DFT results

Task: estimate the PBE result for Li₂Mn₃NbO₈ in C2/m.
Answer: largest single-site spin moment (m_max) 3.140 μB

Task: estimate the r2SCAN result for a neutral missing sulfur atom (v_S) in a sheet of TiSSe (supercell of 36 atoms).
Answer: largest single-site spin moment (m_max) 0.178 μB

Task: estimate the PBE result for a (111)-oriented film of Ta (tantalum) (ca. 10 Å thick, outermost tantalum exchanged for iron) (remark: doubtful).
Answer: largest single-site spin moment (m_max) 1.665 μB

Task: estimate the r2SCAN result for a free-standing 2D crystal of NiClBr in R3m (2 layers thick).
Answer: largest single-site spin moment (m_max) 1.533 μB

Q: What does LDA give for orthorhombic perovskite lanthanum chromite (remark: not the ground state)?
A: The largest single-site spin moment (m_max) is 2.249 μB.
When LaCrO3 (Pnma) is measured, the ordered moment is 2.45 μB (for Cr, 4.2 K).

Task: estimate the LDA result for the (010) face of CdMnZnTe₃ in Imm2 (4.4 Å thick).
Answer: largest single-site spin moment (m_max) 4.626 μB

Task: estimate the PBE result for a neutral Si vacancy in Ge2SiN4 in Cc (28-atom cell) (remark: doubtful).
Answer: largest single-site spin moment (m_max) 0.261 μB

Q: What does PBEsol give for Fe (iron) in Fm-3m (remark: doubtful)?
A: The largest single-site spin moment (m_max) is 0.175 μB.
Experimentally, Fe (γ, Fm-3m) has an ordered moment of 0.7 μB (for Fe, neutron diffraction).